crystal & space group & system & functional & result \\
\hline
zinc-blende AlP & F-43m, cubic & N interstitial & DD-RSH-CAM & distance from the N atom to its nearest neighbour, P (charge +2) 1.64 Å; distance from the N atom to its nearest neighbour, P (charge +1) 1.61 Å; distance from the N atom to its nearest neighbour, P (charge 0) 1.65 Å; distance from the N atom to its nearest neighbour, P (charge -1) 1.71 Å \\
In4AsP3 & P-43m, cubic & N interstitial, ordered alloy & r2SCAN+rVV10 & distance from the N atom to its nearest neighbour, P (charge 0) 1.63 Å \\